Simulation summary

Task: estimate the HSE06 hybrid DFT result for Se incorporated on the O sublattice (Se_O) (site 6 of 8) in V3GaO8 in P1, #1 (site fraction 1/24) (remark: doubtful: it includes the strain energy of another functional's geometry).
Answer: substitution energy E_sub 4.0 eV